Computed values

Si in Fd-3m, Pt_Si at the perfect screw dislocation, Burgers vector 1/2⟨110⟩, line along ⟨110⟩, core structure: glide set, reconstructed with a double period, one defect per 15.4 Å of line / r²SCAN / Pt nearest-neighbour distance at the dislocation core (q = 0): 2.35 Å / Löwdin charge on Pt at the dislocation core in charge state 0: 0.31 e / core-centre distance of the minimum-energy site, charge 0: 2.7 Å / Voronoi excess volume, before segregation, of its most favourable core site at charge 0: 4.8 %